{"formula": "Cu", "sg": "Fm-3m", "case": "jump of one solute Zr atom into a neighboring Cu vacancy, 2.53 Å jump with fractional vector 0, 0.5, 0.5", "xc": "r2SCAN meta-GGA", "remark": "not checked against measurements; may depend on the cell's size", "saddle-point energy relative to the initial state [eV]": 0.10}